## [Mo(SO4)(H2O)5]⁺(aq), octahedral, quartet, ligand bound by 1 sulfuryl O; ligand, in any protonation state: sulfate
ωB97M-V/SMD//B3LYP-D4 with no outer waters results
HOMO energy: -9.009 eV
LUMO energy (may be a diffuse state): 0.376 eV
implicit-solvent free energy of solvation: -612.5 kJ mol⁻¹
dipole moment in the center-of-mass frame: 32.21 D

## [Fe(C2H4NO2)(OH)(H2O)3] in aqueous solution, octahedral, quintet, ligand bound by 1 amine N and 1 carboxyl O; ligand, in any protonation state: glycinate
ωB97M-V/SMD//B3LYP-D4 with no outer waters results
HOMO energy: -7.973 eV
LUMO energy (may be a diffuse state): 0.627 eV
implicit-solvent free energy of solvation: -213.2 kJ mol⁻¹
total dipole μ_tot: 7.57 D

## aqueous [Ce(C2H5O7P2)(OH)(H2O)4], dodecahedral, singlet, ligand bound by 3 phosphoryl O, protonated at alcohol O and phosphoryl O; ligand, in any protonation state: 1-hydroxyethane-1,1-diphosphonate
ωB97M-V/SMD//B3LYP-D4 with no outer waters results
HOMO energy: -9.496 eV
LUMO energy (may be a diffuse state): -1.501 eV
implicit-solvent free energy of solvation: -360.3 kJ mol⁻¹
total dipole μ_tot: 28.10 D

## aqueous [Ge(C4H4O6)(H2O)], distorted trigonal pyramidal, singlet, ligand bound by 1 alcohol O and 1 carboxyl O, protonated at alcohol O and carboxyl O; ligand, in any protonation state: L-tartrate
ωB97M-V/SMD//B3LYP-D4 with no outer waters results
HOMO energy: -9.920 eV
LUMO energy (may be a diffuse state): 0.805 eV
implicit-solvent free energy of solvation: -136.8 kJ mol⁻¹
total dipole μ_tot: 10.56 D

## [TiCl(OH)(H2O)4]⁺(aq), octahedral, doublet
ωB97M-V/SMD//B3LYP-D4 with no outer waters results
HOMO energy: -8.538 eV
LUMO energy (may be a diffuse state): 0.395 eV
implicit-solvent free energy of solvation: -415.0 kJ mol⁻¹
dipole moment in the center-of-mass frame: 16.57 D

## aqueous [Ti(C7H5O3)(OH)(H2O)3]²⁺, distorted octahedral, singlet, ligand bound by 1 carboxyl O and 1 phenolic O, protonated at carboxyl O; ligand, in any protonation state: salicylate
ωB97M-V/SMD//B3LYP-D4 with no outer waters results
HOMO energy: -9.277 eV
LUMO energy (may be a diffuse state): -1.117 eV
implicit-solvent free energy of solvation: -841.7 kJ mol⁻¹
dipole moment in the center-of-mass frame: 16.37 D

## [Hg(C2H8N2)2]²⁺ in aqueous solution, roughly tetrahedral, singlet, ligand bound by 4 amine N; ligand, in any protonation state: ethylenediamine
ωB97M-V/SMD//B3LYP-D4 with no outer waters results
HOMO energy: -10.233 eV
LUMO energy (may be a diffuse state): 0.367 eV
implicit-solvent free energy of solvation: -769.8 kJ mol⁻¹
dipole moment in the center-of-mass frame: 0.09 D

## aqueous [Fe(C2O4)(OH)(H2O)3]⁻, octahedral, quintet, ligand bound by 2 carboxyl O; ligand, in any protonation state: oxalate
ωB97M-V/SMD//B3LYP-D4 with no outer waters results
HOMO energy: -7.865 eV
LUMO energy (may be a diffuse state): 0.669 eV
implicit-solvent free energy of solvation: -438.7 kJ mol⁻¹
dipole moment in the center-of-mass frame: 14.03 D

## [Mo(C6H5O7)(H2O)3] in aqueous solution, octahedral, quartet, ligand bound by 1 alcohol O and 2 carboxyl O, protonated at carboxyl O; ligand, in any protonation state: citrate
ωB97M-V/SMD//B3LYP-D4 with no outer waters results
HOMO energy: -8.139 eV
LUMO energy (may be a diffuse state): 0.520 eV
implicit-solvent free energy of solvation: -349.6 kJ mol⁻¹
total dipole μ_tot: 28.21 D

## [Co(NO3)2(H2O)4]⁺(aq), octahedral, singlet, ligand bound by 2 O; ligand, in any protonation state: nitrate
ωB97M-V/SMD//B3LYP-D4 with no outer waters results
HOMO energy: -11.260 eV
LUMO energy (may be a diffuse state): -1.318 eV
implicit-solvent free energy of solvation: -416.5 kJ mol⁻¹
dipole moment in the center-of-mass frame: 18.98 D

## aqueous [Ge(C4H4O5)(OH)3]⁻, trigonal bipyramidal, singlet, ligand bound by 1 alcohol O and 1 carboxyl O, protonated at carboxyl O; ligand, in any protonation state: L-malate
ωB97M-V/SMD//B3LYP-D4 with no outer waters results
HOMO energy: -10.080 eV
LUMO energy (may be a diffuse state): 0.696 eV
implicit-solvent free energy of solvation: -258.5 kJ mol⁻¹
dipole moment in the center-of-mass frame: 7.21 D

## [Pb(H3SiO4)2(H2O)2] in aqueous solution, distorted seesaw, singlet, ligand bound by 2 O, protonated at O ×6; ligand, in any protonation state: silicate
ωB97M-V/SMD//B3LYP-D4 with no outer waters results
HOMO energy: -10.184 eV
LUMO energy (may be a diffuse state): 0.591 eV
implicit-solvent free energy of solvation: -202.6 kJ mol⁻¹
total dipole μ_tot: 11.04 D

## [Ge(C7H5O3)(OH)3(H2O)] in aqueous solution, trigonal bipyramidal, singlet, ligand bound by 1 carboxyl O, protonated at phenolic O; ligand, in any protonation state: salicylate
ωB97M-V/SMD//B3LYP-D4 with no outer waters results
HOMO energy: -8.756 eV
LUMO energy (may be a diffuse state): 0.501 eV
implicit-solvent free energy of solvation: -128.0 kJ mol⁻¹
total dipole μ_tot: 10.69 D

## [Mn(CH2N5)2(H2O)4] in aqueous solution, octahedral, sextet, ligand bound by 2 ring N; ligand, in any protonation state: 5-aminotetrazolate
ωB97M-V/SMD//B3LYP-D4 with no outer waters results
HOMO energy: -8.709 eV
LUMO energy (may be a diffuse state): 0.643 eV
implicit-solvent free energy of solvation: -201.8 kJ mol⁻¹
total dipole μ_tot: 14.43 D

## aqueous [Zn(C6H18N4)(H2O)2]²⁺, distorted octahedral, singlet, ligand bound by 4 amine N; ligand, in any protonation state: triethylenetetramine
ωB97M-V/SMD//B3LYP-D4 with no outer waters results
HOMO energy: -9.505 eV
LUMO energy (may be a diffuse state): 0.502 eV
implicit-solvent free energy of solvation: -767.7 kJ mol⁻¹
dipole moment in the center-of-mass frame: 5.07 D

## [MnBr(H2O)5]⁺(aq), octahedral, sextet
ωB97M-V/SMD//B3LYP-D4 with no outer waters results
HOMO energy: -9.035 eV
LUMO energy (may be a diffuse state): 0.351 eV
implicit-solvent free energy of solvation: -388.2 kJ mol⁻¹
dipole moment in the center-of-mass frame: 18.00 D